Simulation summary

At the hybrid DFT (HSE06) level, BeSiN₂ (beryllium silicon nitride) (#115) shows a calculated band gap of 4.71 eV.
At the DFT (r2SCAN) level, Th(SO₄)₂ (#126) shows a volume of 15.0 Å³ per atom.
According to DD-r²SCANH, NaScTi₂N₄ (#166) has an excess of the least direct gap over the band gap by DD-r2SCANH of 0.70 eV.
At the PBE, from the optical spectrum level, Y₂MgSn₂ (#127) (wavelength: 300, thickness: 10) shows a plasma energy of the free electrons of 2.65 eV.
According to DFT (r2SCAN), RbAlBr₄ (#62) has a calculated least direct gap of 4.96 eV.
According to PET-MAD, anharmonic (SCPH), static frequency at 300 K (on a structure that the potential relaxed and DFT didn't), CsRbNa₂(O₂)₂ (#164) (temperature: 300) has a static frequency of the lowest optical mode at Γ at 300 K by SCPH in a learned potential of 51 cm⁻¹.
According to r²SCAN+rVV10, β-K2SO4-type thallium selenate has a magnetic moment of 0.00 μB per atom.
According to DFT-PBEsol, Ca₂N (dicalcium nitride) (#166) has a logarithmic mean energy of the phonons that couple of 27.8 meV and a product of λ and the phonons' mean square energy of 112 meV².
According to r²SCAN, averaged at 300 K, CaPbBr4 (P21212) has a mean hole mass of 1.28 mₑ.
At the DFT-PBEsol level, KSr₂Cu₂ (#187) shows a phonon-limited resistivity at 300 K along the best direction of 9.04 μΩ cm, a ratio of the highest to the lowest resistivity by direction of 1.09, a phonon-limited resistivity at 77 K by Ziman's formula of 1.85 μΩ cm, a rise of the phonon-limited resistivity with temperature at 300 K of 0.35 % per K, a Drude lifetime of the electrons at 300 K of 36.7 fs and a plasma energy in PBEsol of 3.78 eV.
At the DFT-PBEsol level, Ba₂Ru₂AuB₂ (#139) shows a calculated band gap of 0.00 eV.
According to r²SCAN+D4, MoAs₂Te₂ (#156) has an electron effective mass of 0.87 electron masses.